Computed values

Calculations on the (11-20) surface of Mg2STe in P3m1 (4.3 Å film) with PET-MAD-S 1.6 (machine-learned potential) yield a surface energy of 0.31 J/m2.